formula; space group; theory; result
NaPbBiO₃ (sodium lead bismuth oxide); P2₁/m; r²SCAN+rVV10 shifted to the HSE06 gap; "long-wavelength index of refraction 2.28; electronic dielectric constant 5.21; refractive index at a wavelength of 589 nm 2.41; long-wavelength birefringence 0.189; birefringence at 589 nm 0.234; constringence 13"
intermetallic ScNi₂Cu; I4/mmm; r²SCAN; "average QTAIM atomic volume of Sc 9.6 Å3; average QTAIM atomic volume of Ni 14.2 Å3; average QTAIM atomic volume of Cu 13.4 Å3"
Mg5Sn4Bi; P4/mmm; r²SCAN; bulk resistivity times mean free path along the axis where the product is largest 14.4 ×10⁻¹⁶ Ω m²
SrBiMnSbO₆; Pc; r²SCAN+U; average on-site plus induced spin moment μs per Mn 5 μB
brannerite-type CuV₂O₆; C2/m; r²SCAN; "computed V(∂Eg^dir/∂V) 0.52 eV; logarithmic volume derivative of the magnetic moment 0.17; inverse volume compressibility 26.5 GPa"
Na₂BaCoV₂O₈; P-3; r²SCAN+U; "hole effective mass in the ab plane 3.4 m_e; hole effective mass along the c axis 5.1 m_e"
intermetallic YCuGa₂Al; I-4m2; r²SCAN; bulk modulus B 96 GPa
Rh₂InSi (rhodium indium silicide); P4/mmm; r²SCAN; "real relative permittivity (n² − k²) at 633 nm 5.9; ε″(633 nm) 17"
FePdTeO₆; C2; r²SCAN+U; "hole mass along the b-axis 12 m_e; hole mass along an axis tilted 11° from [101] 30 m_e"
Sr2FeO3I; P4/nmm; HSE; "computed minimum direct band gap 3.35 eV; computed band-gap energy (incl. SOC) 3.01 eV"
CsCdRhBr₆ (cesium cadmium rhodium bromide); P312; r²SCAN+rVV10; "Br 4p orbital occupancy per atom 5.4; Br 4p-band center vs. VBM (occupied states) -1.97 eV"
HgBeS2; I-42d; r²SCAN; "hole effective mass in the ab plane 0.99 m_e; hole effective mass along the c axis 0.75 m_e"